Computed values

We ran r2SCAN meta-GGA on amorphous InGaZnO4 with one O atom replaced by F (charge +1, as a fluoride ion, with F bonded to Zn at 1.93 Å, Zn at 2.06 Å) (remark: a learned potential made the glass) and found that its highest harmonic vibrational frequency of the defect atoms (host fixed) is 393 cm⁻¹ and its Bader effective charge of that F is -0.78 e.